Calculated properties

We ran r²SCAN on monoclinic TaNbW₂Te₈ (#6) (remark: doubtful: it includes the strain energy of another functional's geometry) and found that its mixing energy relative to NbWTe₄ and TaWTe₄ in the Pmn21 structure is 0.201 meV/atom.